Calculated properties

(111)-oriented Rb2ReI6 surface in Fm-3m, 13.0-Å-thick slab by HSE06 (remark: not the ground state) -> net moment 0.33 μB per atom
(100)-oriented Pd6CuAl2 surface in Fmmm, 4.0-Å-thick slab by PBEsol -> surface energy 1.80 J/m²
FeCoPd2As2 in P-4m2 by r2SCAN (remark: doubtful) -> bulk modulus 139 GPa
InGa2AlAs4 in I-4 by r2SCAN -> lattice constant a 5.783 Å, lattice constant c 11.53 Å